DFT results

compound  case  theory  remark  dopant scattering potential for holes (rms matrix element times cell volume, between states 0.48 Å⁻¹ apart and 0.18 eV from the band edge) [eV Å³]
Na-doped CdTe (F-43m, 4.5×10²⁰ cm⁻³, 3.12% of Cd sites substituted)  periodic array of neutral dopants, at the undoped r2SCAN+rVV10 lattice, no spin-orbit coupling  LAK on r²SCAN geometries  not checked against measurements  39